First-principles data

HSE06 on r2SCAN+rVV10 geometries gives a free-standing (001) film of 4 cation layers cut from polar orthorhombic (Pca21) Hf0.5Zr0.5O2 (polar axis c, Hf and Zr in alternate planes, 1×2 cell, with 1 × (O²⁻ added on the positive face and O²⁻ taken off on the negative face) per 53 Å² cell) (remark: not checked against measurements; it may have no barrier to the lower form; only metastable; the k-mesh can miss a band edge) an electron affinity χ of the positively poled surface, referenced to the bulk conduction band minimum of 3.52 eV and a χ (bulk CBM, P⁻ surface) of 2.69 eV.

r2SCAN+rVV10 gives a free-standing (111) slab of nonpolar orthorhombic (Pbcn) HfO$_2$ with 5 cation layers (indices based on a 4.9 × 5.7 × 5.2 Å unit cell, F substituted for 2 O per 48 Å² on each face, 2 F per O removed) (remark: not checked against measurements; the k-mesh can miss a band edge) an EA (bulk band edge, mean of both faces) of 3.81 eV.

r2SCAN+rVV10 gives a vacuum-separated ZrO$_2$ (111) slab containing 5 cation planes and constructed from the non-centrosymmetric orthorhombic structure (space group Pca2_1) (polar axis ∥ c, double-sided HCl adsorption at 3 per 46 Å² per face) (remark: not checked against measurements; it may have no barrier to the lower form; sensitive to the arrangement of H; only metastable; the k-mesh can miss a band edge) an electron affinity χ of the positively poled surface, referenced to the bulk conduction band minimum of 2.70 eV and a χ (bulk CBM, P⁻ surface) of 4.71 eV.

one-shot HSE06 on r2SCAN+rVV10 orbitals and geometries predicts that an isolated TiO$_2$(101) slab of 2 cation layers cleaved from bulk anatase (I41/amd) (pristine surface) (remark: not checked against measurements; one-shot gaps come out too wide in this compound; the k-mesh can miss a band edge) has a mean electron affinity of the two faces of 3.88 eV and a calculated E$_g$ (counting any surface states) of 4.83 eV.